RbAuCdS2 (space group Pcca), (001) surface, 10.4 Å film / r2SCAN / IP 3.72 eV